Sr₂ZnSi (P2₁/m) was studied in r2SCAN, where its mean Bader charge on strontium atoms equals 1.30 e, its mean Bader charge on zinc atoms equals -0.86 e and its mean Bader charge on silicon atoms equals -1.74 e.
Within r2SCAN+rVV10, CaMg5Bi4 (P-3m1) is found to have a slope of E_g versus pressure of 12.3 meV/GPa, a calculated derivative of the band gap with respect to ln V of -0.51 eV, a calculated rate of change of the minimum vertical gap with the natural logarithm of volume of -3.94 eV and a K of 41.1 GPa.
Within r2SCAN+U, double perovskite Ca₂FeReO₆ is found to have an electron effective mass of 3.00 m0.
Within r2SCAN, ScTi₅C₆ (C2/m) is found to have a mean Bader charge on scandium atoms of 1.69 e, a mean Bader charge on titanium atoms of 1.79 e and a mean Bader charge on carbon atoms of -1.77 e.
Within r2SCAN+rVV10, ordered RaTe₀.₅S₀.₅ (R3̄m) is found to have a calculated direct gap E_g,dir with spin-orbit coupling included of 2.13 eV.
Within r2SCAN, recoil-free γ-ray resonance absorption by antimony-121 in SrCo₂Sb₂ (I4/mmm) is found to have a Sb isomer shift relative to InSb of 1.39 mm/s, a Sb quadrupole coupling constant of -8.97 mm/s, an antimony electric field gradient (V_zz) of 20.5 ×10²¹ V/m² and an asymmetry parameter of the electric field gradient at Sb of 0.00.
Within r2SCAN, Tl2Ra3O6 (I4/mmm) is found to have an imaginary part of the interband dielectric function at 3 eV of 1.7 and an imaginary part of the interband dielectric function at 5 eV of 2.3.
Within r2SCAN, Cu2InSn (Amm2) is found to have a free-carrier plasma energy without interband screening of 8.33 eV, an unscreened plasma energy (minimum over polarisation directions) of 7.29 eV, an energy of the lowest plasmon mode of 12.57 eV, a Q_LSP (−ε′/ε″) at 633 nm of 0.78, an α_s (opaque sample) of 21 % and a daylight transmission at 10 nm thickness of 16 %.
Within r2SCAN+rVV10, As2S3 (Pnma) is found to have a K/μ of 2.03, a longitudinal wave velocity of 3.47 km s⁻¹, a shear-wave speed c_s of 1.89 km s⁻¹, an average speed of sound of 2.11 km s⁻¹, a Debye temperature of 224 K and a glass limit of κ_lat of 0.51 W m-1 K-1. When As2S3 (amorphous) is measured, the longitudinal speed of sound is 2.6 km/s (298 K), the transverse speed of sound is 1.49 km/s (290 K) and the Debye temperature is 450 K (calorimetric, glass, from Cp-T curves up to Tg, ±50 K, heat capacity curves).
Within r2SCAN, La₂YRhO₆ (P2₁/c) is found to have an electron DOS effective mass of 1.5 m0, a CB effective density of states at 300 K of 4.5e+19 cm⁻³, an energy separation to the next conduction band of 0.08 eV, an effective mass of holes of 3.9 m0, a m*_DOS,h of 4.0 m0 and an effective density of states in the valence band at 300 K of 2e+20 cm⁻³.
AgCu₅Cl₁₂ (P1̄) was studied in r2SCAN+rVV10, where its in-plane electron mass equals 3.6 m0, its electron DOS effective mass equals 3.4 m0, its CB effective density of states at 300 K equals 1.6e+20 cm⁻³, its CB1–CB2 separation within the CBM spin channel equals 0.40 eV, its separation between the spin-up and spin-down conduction band minima equals 0.41 eV and its effective mass of holes equals 1.8 m0.
MgV4O9 (P4/n) was studied in r2SCAN+U, where its electron eff. mass (ab plane) equals 9.8 m0 and its effective electron mass in the c direction equals 38 m0.